First-principles data

## Mg2MoSe3 [P1]
r²SCAN+rVV10 results
mean atomic volume: 21.3 Å³ per atom